trigonal NiAl$_2$ (P$\bar{3}$m1), neutral aluminum vacancy, 27-atom cell, Ni-rich / DFT-PBEsol / E$_{form}$ 1.25 eV